Calculated properties

PET-MAD-S 1.6 (machine-learned potential) gives a neutral As-on-Al antisite (site 1 of 3) in orthorhombic Ga3Al3P4As2 in Pmm2, No. 25 (24-atom supercell, referenced to the pure elements) a defect formation enthalpy ΔH_f of 2.9 eV.

AM05 gives a neutral P-site vacancy (site 1 of 3) in monoclinic In6NP5 in P2, No. 3 (24-atom supercell, referenced to the pure elements) (remark: doubtful: it includes the strain energy of another functional's geometry) a defect formation enthalpy ΔH_f of 2.3 eV.

DFT (PBEsol) predicts that a neutral S vacancy in Al2S3 in R-3c (40-atom cell, S-rich) has a defect formation enthalpy ΔH_f of 3.9 eV.

TPSS gives a neutral Hf-on-Ge antisite (site 1 of 2) in HfZrGe2O8 in C2 (24-atom cell, from the pure elements) (remark: doubtful: it includes the strain energy of another functional's geometry) a defect formation enthalpy ΔH_f of -4.7 eV.

AM05 gives a neutral S-site vacancy (site 1 of 3) in monoclinic ordered ZnS0.6Se0.4 in Cm, No. 8 (30-atom supercell, referenced to the pure elements) (remark: doubtful: it includes the strain energy of another functional's geometry) a defect formation enthalpy ΔH_f of 3.6 eV.

PET-MAD-S 1.6 (machine-learned potential) predicts that a neutral Pd interstitial in PdTeSe in P3m1 (27-atom cell, from the pure elements) has a defect formation enthalpy ΔH_f of 0.0 eV.

DFT (PBEsol) predicts that a neutral W interstitial in monoclinic ordered W0.5Mo0.5O3 in Pc, No. 7 (32-atom supercell, referenced to the pure elements) has a defect formation enthalpy ΔH_f of -0.8 eV.

DFT-LDA gives a neutral Si-site vacancy in hexagonal TaSiC2 in P6_3mc, No. 186 (32-atom supercell, referenced to the pure elements) (remark: doubtful: it includes the strain energy of another functional's geometry) a defect formation enthalpy ΔH_f of 4.7 eV.

r2SCAN meta-GGA gives a neutral Na-site vacancy in tetragonal Na4Li2MnCl8 in I4/mmm, No. 139 (30-atom supercell, referenced to the pure elements) (remark: doubtful: it includes the strain energy of another functional's geometry) a defect formation enthalpy ΔH_f of 4.0 eV.

vdW-DF gives a neutral vacancy in rhombohedral Sb in R-3m, No. 166 (32-atom supercell, referenced to the pure elements) (remark: doubtful: it includes the strain energy of another functional's geometry) a defect formation enthalpy ΔH_f of 0.7 eV. When Sb (rhombohedral, R-3m) is measured, the vacancy formation energy is 1.4 eV.

DFT (PBEsol) gives a neutral Te-site vacancy in orthorhombic CoTe2 in Pnnm, No. 58 (tellurium-rich, 24 atoms/cell) a defect formation enthalpy ΔH_f of 1.6 eV.

SCAN predicts that a neutral Hf-on-Si antisite (site 2 of 2) in HfZrSi2O8 in I-4m2 (36-atom cell, from the pure elements) (remark: doubtful: it includes the strain energy of another functional's geometry) has a defect formation enthalpy ΔH_f of 1.5 eV.

r2SCAN meta-GGA gives a neutral C vacancy (site 3 of 3) in SnSi4C5 in I-4m2 (50-atom cell, from the pure elements) a defect formation enthalpy ΔH_f of 1.9 eV.

MACE-MPA-0 (machine-learned potential) gives a neutral In-site vacancy in rhombohedral InGaO3 in R32, No. 155 (40-atom supercell, referenced to the pure elements) a defect formation enthalpy ΔH_f of 7.0 eV.

optB86b-vdW predicts that a neutral Ge-site vacancy (site 3 of 3) in monoclinic SnGe5Se6 in Pm, No. 6 (24-atom supercell, referenced to the pure elements) (remark: doubtful: it includes the strain energy of another functional's geometry) has a defect formation enthalpy ΔH_f of 0.6 eV.

BLYP gives a neutral Hf vacancy in TiHfCN in R3m (28-atom cell, from the pure elements) (remark: doubtful: it includes the strain energy of another functional's geometry) a defect formation enthalpy ΔH_f of 4.0 eV.